First-principles data

r²SCAN run on Sr2AgAl4Ge3 in P-4m2 finished: Drude plasma energy ħΩ_p = 4.12 eV, r.m.s. Fermi speed = 6.82 ×10⁵ m/s, ρλ = 22.8 ×10⁻¹⁶ Ω m², minimum plasma frequency = 1.36 eV, maximum Drude plasma frequency = 4.95 eV, electrical resistivity times electron mean free path (ρ·λ) for transport along the best axis = 16.3 ×10⁻¹⁶ Ω m²
r²SCAN run on Sn3MgSr in I-4m2 finished: density of states at the Fermi level with spin-orbit coupling = 0.44 per eV per atom